Simulation summary

- Sc2Ge (P4/nmm): HSE12s atomic volume 20.7 Å^3/atom